First-principles data

WAs2O8 in C2/m by r2SCAN+rVV10 → nearest neighbours (As–O) 1.62 Å, nearest neighbours (W–O) 1.68 Å
Pd7AuSb2 in I4/mmm by DFT (r2SCAN) → nearest neighbours (Pd–Sb) 2.63 Å, nearest neighbours (Pd–Au) 2.83 Å, nearest neighbours (Pd–Pd) 2.83 Å
LaCuZn in P-6m2 by DFT (r2SCAN) → nearest neighbours (Cu–Zn) 2.58 Å, nearest neighbours (La–Zn) 3.19 Å
K2LaCeS4 in P2/m by r2SCAN+rVV10 → nearest neighbours (Ce–S) 2.88 Å, nearest neighbours (La–S) 2.90 Å, nearest neighbours (K–S) 3.21 Å
CaPtGa5 in P4/mmm by DFT (r2SCAN) → nearest neighbours (Pt–Ga) 2.58 Å, nearest neighbours (Ga–Ga) 2.75 Å, nearest neighbours (Ca–Ga) 2.98 Å
TiMnRuSn in I-4m2 by DFT (r2SCAN) → nearest neighbours (Mn–Sn) 2.74 Å, nearest neighbours (Ti–Mn) 2.74 Å, nearest neighbours (Ti–Ru) 2.74 Å
Y2Cr4Ga3N3 in C2/c by DFT (r2SCAN) → nearest neighbours (Cr–N) 2.05 Å, nearest neighbours (Y–N) 2.32 Å, nearest neighbours (Ga–Ga) 2.66 Å
Fe4OF7 in Cmc21 by r2SCAN+U → nearest neighbours (Fe–O) 1.82 Å, nearest neighbours (Fe–F) 1.98 Å
Rb3VO3S in R3c by r2SCAN+rVV10 → nearest neighbours (V–O) 1.69 Å, nearest neighbours (V–S) 2.25 Å, nearest neighbours (Rb–O) 2.81 Å
Mg3Zr4 in I4/mmm by DFT (r2SCAN) → nearest neighbours (Mg–Mg) 3.08 Å, nearest neighbours (Zr–Zr) 3.08 Å
Mg2PdAu5 in Pbam by DFT (r2SCAN) → nearest neighbours (Mg–Au) 2.81 Å, nearest neighbours (Mg–Pd) 2.84 Å, nearest neighbours (Pd–Au) 2.86 Å, nearest neighbours (Au–Au) 2.87 Å
Sc3C2Br in P63/mmc by DFT (r2SCAN) → nearest neighbours (Sc–C) 2.22 Å, nearest neighbours (Sc–Br) 2.95 Å